DFT results

We ran r2SCAN+rVV10 on a Ga atom (bonded to 3 C, and to As of the surface) of intact adsorbed GaEt3 on bare GaAs(110) surface (coverage 0.74 per nm²) (remark: at best metastable, as a reacted form is lower) and found that its distance from Ga to its nearest bonded C neighbour is 1.99 Å, its longest Ga–C bond is 2.06 Å, its interatomic distance of the Ga-As bond (adsorbate to substrate) is 2.60 Å and its perpendicular height above the outermost heavy atom of the adsorbate-free substrate is 2.1 Å.